near-interface P_In in an Al$_{2}$O$_{3}$/InP(001) stack with an In-terminated InP surface (interface 1 (Al$_{2}$O$_{3}$ on the upper cation-terminated (001) face of InP), 3.0 Å into InP, bonded to 4 P) was studied in HISS (remark: one site in one model; a metastable level in HSE06; includes a wider rearrangement of the stack; the same calculation in HSE06 missed its lab check), where its transition level above valence band of InP (+2/+1) equals 1.14 eV.